First-principles data

* 8-formula-unit CaTiO3 perovskite supercell with 1 Na substituted for Ca and 1 Nb for Ti, one special quasirandom structure, stress-free, space group P1, pseudo-cubic axes ordered a ≤ b ≤ c: r2SCAN+rVV10 (remark: not checked against measurements) lattice parameter a 3.813 Å, cell parameter along the b axis 3.818 Å, length of lattice vector c 3.830 Å, volume per f.u. 55.76 Å³
* layered hexagonal AlN alloyed with Ca and Si (16.7% and 16.7% of the cation sublattice, respectively), flat layers imposed, epitaxial constraint: wurtzite-phase (0001), biaxial strain -1%, single quasirandom configuration, Al32Ca8Si8N48: LDA (remark: not checked against measurements) lattice parameter a 3.130 Å, unit-cell dimension along the c axis 4.778 Å
* layered hexagonal (held flat) ZnO with Na on 4.17% of the cation sites and In on 4.17% of the cation sites, stress-free, one quasi-random Zn44Na2In2O48 cell: PBEsol (remark: not checked against measurements) lattice parameter a 3.441 Å, unit-cell dimension along the c axis 4.492 Å
* As-doped wurtzite AlN (2.08% anion substitution), fully relaxed Al48N47As supercell: LDA (remark: not checked against measurements) lattice parameter a 3.106 Å, unit-cell dimension along the c axis 4.974 Å
* polar Pca2₁ phase of Hf0.5Zr0.5O2 with 6.25 cat.% Ca and 12.5 cat.% Ta, zero stress, one Hf13Zr13Ta4Ca2O64 special quasirandom structure (SQS): r2SCAN+rVV10 (remark: not checked against measurements) lattice parameter a 5.254 Å, unit-cell edge b 5.033 Å, unit-cell dimension along the c axis 5.069 Å
* tetragonal O2Ru (P42/mnm), rutile prototype, Strukturbericht C4: RPBE lattice parameter a 4.561 Å, length of lattice vector c 3.134 Å; vs observed: a = 4.51, c = 3.11 Å (tetragonal)
* Ca-alloyed SrTiO3 perovskite with 4 Ca on the Sr sublattice per 8 formula units, (111)-oriented film, +2% biaxial epitaxial strain, one SQS supercell, P1 symmetry, apc ≤ bpc ≤ cpc: LDA (remark: not checked against measurements) lattice parameter a 3.841 Å, cell parameter along the b axis 3.853 Å, length of lattice vector c 3.884 Å, volume per f.u. 57.45 Å³
* Be+Sn co-substituted AlN in the zinc blende structure (cation site fractions: Be 12.5%, Sn 12.5%), zero stress, one Al36Be6Sn6N48 special quasirandom structure (SQS): LDA (remark: not checked against measurements) lattice parameter a 4.365 Å
* perovskite CaTiO3 with 2 K for Ca and 1 O vacancy per 8 formula units, lowest-energy configuration found, zero stress, space group Pm, pseudocubic axes with a ≤ b ≤ c: r2SCAN+rVV10 (remark: not checked against measurements) lattice parameter a 3.828 Å, cell parameter along the b axis 3.833 Å, length of lattice vector c 3.842 Å, volume per f.u. 56.37 Å³